First-principles data

DFT-r2SCAN gives TiCu3 (Pmmn) a calculated band gap of 0.00 eV.